Calculated properties

Q: What does HSE give for Ru3Ge in Fm-3m?
A: The density of states within about 0.2 eV of the Fermi energy is 0.393 states/eV per atom, the spin polarization ratio near the Fermi energy is 72.30 % and the maximum atom-resolved spin moment is 2.224 Bohr magnetons.

Q: What does BLYP give for Mo3NP in Cmcm?
A: The density of states within about 0.2 eV of the Fermi energy is 0.769 states/eV per atom.